Within r2SCAN-D4/SMD//B3LYP-D4, F⁻-induced Si–N bond scission in SiF$_{3}$-N(SiH$_{3}$)$_{2}$ (a cluster representing silicon nitride) in water (6 additional explicit waters, etchant concentration 1 mol/L, associative mechanism, alternative to the lowest-energy path located) (remark: this method missed its lab check; rough, as a constrained structure stands in for a saddle; ωB97M-V's Si-N barriers are far below those from measured etch rates) is found to have an activation free energy at 25 °C (largest rise from the reactants or any earlier minimum) of 40.6 kJ mol⁻¹.
Within r2SCAN-D4/SMD//B3LYP-D4, the cleavage of the Si–O bond in the Zr silicate model cluster SiF$_{3}$-OZr(OH)$_{3}$ by aqueous OH⁻ (3 additional explicit waters, etchant concentration 1 mol/L, associative mechanism, alternative to the lowest-energy path located) (remark: this method missed its lab check; the metal has fewer neighbors than in many solids, so may react far more easily than its film; the metal may hold too few waters; forms with a further bridge, which can be much lower, were left out) is found to have an activation free energy at 25 °C (largest rise from the reactants or any earlier minimum) of 58.4 kJ mol⁻¹.
Within ωB97M-V/SMD//B3LYP-D4, the aqueous-phase reaction of F⁻ with SiF$_{3}$-Si(OH)$_{3}$ (Si cluster model) that breaks the Si-Si bond (extra explicit waters: 3, etchant: 1 M, mechanism: associative) (remark: this method missed its lab check) is found to have an activation free energy at 25 °C (largest rise from the reactants or any earlier minimum) of 89.9 kJ mol⁻¹, a base-10 logarithm of the per-bond Eyring rate in s⁻¹ at 25 °C and an etchant concentration of 1 mol L⁻¹ of -3.0 and a log_10 of the second-order transition-state theory rate constant per bond in M⁻¹ s⁻¹ (25 °C, dilute limit) of 3.5.
the Si-O bond cleavage of cluster Si(OSiH$_{3}$)(OH)$_{2}$-OH (modelling SiO$_{2}$) by aqueous OH⁻ (extra explicit waters: 3, etchant: 1 M, mechanism: associative) was studied in ωB97M-V/C-PCM//B3LYP-D4 (remark: this method missed its lab check), where its activation free energy at 25 °C (largest rise from the reactants or any earlier minimum) equals 50.7 kJ mol⁻¹ and its base-10 logarithm of the per-bond Eyring rate in s⁻¹ at 25 °C and an etchant concentration of 1 mol L⁻¹ equals 3.9.